Computed values

GeIr3Si2 (space group Pnma, no. 62) | DFT-r2SCAN | total magnetic moment per atom: 0.00 μB/atom
Li18Cd11Sn9SbHS39 (space group P1) | DFT-HSE06 | computed smallest valence-to-conduction band separation at the same k-point: 2.66 eV | computed E_g^SOC: 2.66 eV
magnesium bismuthate (space group P321, no. 150) | DFT-r2SCAN | total magnetic moment per atom: 0.00 μB/atom
Ni3Tm6Zn2 (space group I4/mmm, no. 139) | DFT-r2SCAN | calculated density: 9.87 g/cm^3 | decomposition energy (negative if stable): 36 meV atom⁻¹ | density of states at the Fermi level: 0.69 per eV per atom
Ni15Sc6Si7 (space group R3m, no. 160) | DFT-r2SCAN | total magnetic moment per atom: 0.00 μB/atom
silicon dichloride (space group Cmcm, no. 63) | DFT-HSE06 | computed smallest valence-to-conduction band separation at the same k-point: 2.90 eV
tetrahedral lithium iron(III) oxide | r2SCAN+U | volume per atom: 11.0 Å³/atom
Sc2Te3 (space group R-3m) | DFT-r2SCAN | G: 15 GPa | modulus of elasticity: 36 GPa
Ca3Ga4O9 (space group Cmm2) | DFT-HSE06 | computed smallest valence-to-conduction band separation at the same k-point: 4.44 eV | computed E_g^SOC: 4.44 eV | calculated density: 4.20 g/cm^3 | decomposition energy (negative if stable): -2 meV atom⁻¹
AgCdAlTe3 (space group Cm) | r2SCAN+rVV10 | bulk modulus: 47 GPa
AsSc2Si (space group Cmcm, no. 63) | r2SCAN+rVV10 | formation enthalpy: -1.22 eV per atom
CNb2Se2 (space group P6_3mc, no. 186) | r2SCAN+rVV10 | bulk modulus: 74 GPa